## CaMgS₂O₈ (P3̄m1)
revM06 results
calculated widest gap near the Fermi level: 9.726 eV
calculated gap between filled and empty levels: 9.726 eV